DFT results

Compound; Functional; Remark; Upper-bound log10 k(p→∞) at 200 °C, with k in s⁻¹; Upper-bound log10 k(p→∞) at 300 °C, with k in s⁻¹; Upper-bound log10 k(p→∞) at 400 °C, with k in s⁻¹
gas-phase reaction AsMe2F → AsMe2 + F; a collision-limit estimate on CCSD(T)//PBE0-D3(BJ); not checked against measurements; -32.2; -23.6; -17.6